formula & system & method & remark & bond dissociation energy at 0 K [eV] \\
\hline
unimolecular gas-phase decomposition of V(OH)$_{3}$ to V(OH)$_{2}$ + OH & - & PBE0-D3(BJ)//ωB97X-D3(BJ) & not checked against measurements & 3.83 \\
gas-phase dissociation Fe(CO)4(CNMe) → Fe(CO)3(CNMe) + CO & CNMe: methyl isocyanide & B2GP-PLYP-D3(BJ)//ωB97X-D3(BJ) & not checked against measurements; the double hybrid and the other functionals disagree; a ground state's spin is unsure; spin-contaminated & 3.79 \\